{"formula": "Al1 Tb3", "sg": "Pm-3m, No. 221", "xc": "r2SCAN", "remark": "4f moments left out; the magnetic order is undecided", "maximum atomic magnetic moment μ_max [Bohr magnetons]": 0.16, "volume magnetization μ0M [T]": 0.08, "Fermi-level spin polarization magnitude [%]": 5, "E(lowest non-FM order) − E(FM) [meV per magnetic atom]": 2}
{"formula": "Ir3 La5", "sg": "P4/ncc, No. 130", "xc": "r2SCAN", "Fermi velocity [10⁵ m/s]": 1.92}
{"formula": "high-pressure cubic PdF2", "case": "temperature: 300, mass of: Pd, mass: 58.7", "xc": "Boltzmann equation in r2SCAN, with Pd's mass set to 58.7", "remark": "without scattering by spins", "average lattice thermal conductivity at 300 K (BTE, r2SCAN) with the atomic mass of one element changed [W/m-K]": 10.52, "phonon thermal conductivity κph in the highest-κ direction at 300 K, from the Boltzmann equation with r2SCAN and a modified mass for one element [W/m-K]": 10.52, "lowest directional κL at 300 K (r2SCAN, phonon BTE, mass of one element altered) [W/m-K]": 10.52, "r2SCAN-BTE phonon thermal conductivity anisotropy factor (highest/lowest direction) at 300 K after changing the atomic mass of one element": 1.00, "orientationally averaged lattice thermal conductivity κl at 300 K with monoisotopic elements and mass substitution on one species (Peierls–Boltzmann equation, r2SCAN) [W/m-K]": 10.63, "lattice thermal conductivity along the a axis at 300 K from the Boltzmann transport equation in r2SCAN with the atomic mass of one element changed [W/m-K]": 10.52}
{"formula": "Al1 Ba2 Rb1 Te4", "sg": "Pnma, No. 62", "xc": "r2SCAN+rVV10", "E_form [eV per atom]": -1.49}
{"formula": "Li1 Mn1 Ru8", "sg": "P-6m2, No. 187", "xc": "r2SCAN", "E_form [eV per atom]": 0.05}
{"formula": "B8 Ca3 Mg1 O16", "sg": "P21, No. 4", "xc": "r2SCAN", "density [g/cm3]": 2.90, "E_compound − E_competing phases [meV/atom]": 23, "E_coh per atom [eV per atom]": 6.52}
{"formula": "Ag1 Hf1 Ir2 Mg2", "sg": "P4/mmm, No. 123", "xc": "r2SCAN", "E_form [eV per atom]": -0.66}
{"formula": "Hg1 I2 O6", "sg": "P21/c, No. 14", "xc": "an optimally tuned hybrid with spin-orbit coupling", "computed energy band gap [eV]": 4.57}
{"formula": "NbO2", "sg": "I4/mmm", "xc": "r2SCAN+rVV10", "maximum atomic magnetic moment μ_max [Bohr magnetons]": 0.34, "volume magnetization μ0M [T]": 0.00, "Fermi-level spin polarization magnitude [%]": 0.00, "E(lowest non-FM order) − E(FM) [meV per magnetic atom]": -8}
{"formula": "Cs1 F5 O2 W1", "sg": "C2, No. 5", "xc": "r2SCAN+rVV10", "E_form [eV per atom]": -2.57}
{"formula": "K3V5O14", "sg": "P-1", "xc": "r2SCAN+rVV10", "density [g/cm3]": 3.16, "E_compound − E_competing phases [meV/atom]": 24, "E_coh per atom [eV per atom]": 5.61}
{"formula": "Rb6SiH3I5", "sg": "P3m1", "xc": "r2SCAN+rVV10", "density [g/cm3]": 3.33, "E_compound − E_competing phases [meV/atom]": 26, "E_coh per atom [eV per atom]": 2.80}